DFT results

PBE0-D3(BJ) run on gas-phase reaction RhBr → Rh + Br (remark: spin-orbit coupling is treated only roughly) finished: interatomic distance from rhodium to the bromine atom of the leaving ligand in the reactant = 2.385 Å, cumulative Wiberg-Mayer bond order of the leaving ligand to the remaining fragment = 0.81, relaxed force constant of the breaking bond = 177 N/m, Σq_Bader over the atoms of the leaving ligand, reactant state = -0.49 e, vertical bond dissociation energy, electronic energy only = 345 kJ/mol